Computed values

stepped 4H-SiC(0001) surface with bilayer steps, H-terminated except at the reaction site, reaction H2O(g) → OH* + H* (dissociative adsorption; OH goes to the Si atom and H to the C atom) at an atom of a step's edge and a top atom bonded to it (bare C and bare Si), 2.62 nm² cell by HSE06-D3(BJ)//r²SCAN+rVV10 (remark: r2SCAN+rVV10 missed its lab check on barriers) → surface reaction barrier from the adsorbed reactant, E_act 0.30 eV, saddle-point energy relative to the separated reactants -0.99 eV, backward reaction barrier 2.97 eV
otherwise hydrogen-covered silicon (001)-(2×1) surface, reaction SiH2Cl* + H* → SiH2* + HCl(g) (elimination from an adsorbed fragment; the group's Cl leaves with the other site's H) at the two atoms of one dimer (Ge-SiH2Cl and Ge-H), 2.36 nm² cell by rev-vdW-DF2//r²SCAN+rVV10 (remark: not checked against measurements; a lower path may exist) → E_act, measured from the start of the reaction coordinate 2.55 eV
clean Mo(110), reaction Al(iBu)3 → Al(iBu)2* + iBu* (Al(iBu)3 = triisobutylaluminium), 1.54 nm² cell by r²SCAN+rVV10 (remark: this method missed its lab check on barriers) → ETS − EIS, with the adsorbed state as initial state (IS) 0.12 eV, ETS − E(separated reactants) -2.92 eV
single-silanol-terminated (101) surface of α-cristobalite SiO2 with a hydroxyl density of 4.9 nm⁻², etch step (*O)SiF3 + PF5(g) → *OPF4 + SiF4(g) (PF5 breaking the last Si-O back bond; once the site has reacted with 2 HF), 1.63 nm² cell by HSE06-D3(BJ)//r²SCAN+rVV10 (remark: r2SCAN+rVV10 missed its lab check on barriers) → E(TS) − E(adsorbed reactants) 2.00 eV, relative TS energy (separated reactants = 0) 1.66 eV, activation energy of the reverse reaction starting from the adsorbed products 2.04 eV, overall activation energy (maximum energy rise from any state to any later state, desorption included) 2.00 eV
clean Cu(110), etch step HF(g) → F (on 2 Cu) + H (on 3 Cu) (HF breaking its H-F bond), 1.08 nm² cell by r²SCAN+rVV10 (remark: not checked against measurements) → forward activation barrier starting from the adsorbed reactant 0.38 eV, transition-state energy vs. reactants at infinite separation 0.03 eV, backward reaction barrier 1.05 eV
hydroxylated m-ZrO2(-111), bridging OH coverage 4.5 nm⁻², reaction O-H* + HfI4 → O-HfI3* + HI, 1.33 nm² cell by ωB97M-V//r²SCAN+rVV10 (remark: r2SCAN+rVV10 missed its lab check on barriers; a lower path may exist; includes a rearrangement of the surface; other bonds change too) → ETS − EIS, with the adsorbed state as initial state (IS) 1.28 eV
β-Si3N4(0001) with surface group densities of 6.0 nm⁻² (OH) and 6.0 nm⁻² (NH), reaction O-H* + MoO2Br2 → O-MoOBr2(OH)*, 1.50 nm² cell by HSE06-D3(BJ)//r²SCAN+rVV10 (remark: r2SCAN+rVV10 missed its lab check on barriers; a lower path may exist; the slab has a lower form) → ETS − EIS, with the adsorbed state as initial state (IS) 1.44 eV, ETS − E(separated reactants) 0.53 eV
amorphous MoO3 with 4.1 OH per nm² (a model of molybdenum's native oxide), reaction Mo(cht)(CO)3 → Mo(cht)(CO)2* + CO (Mo(cht)(CO)3 = tricarbonyl(cycloheptatriene)molybdenum), 1.46 nm² cell by HSE06-D3(BJ)//r²SCAN+rVV10 (remark: r2SCAN+rVV10 missed its lab check on barriers; an electron probably moves on adsorption; from a constrained structure, not a true saddle; one patch of a glass that a learned potential made) → ETS − EIS, with the adsorbed state as initial state (IS) 0.54 eV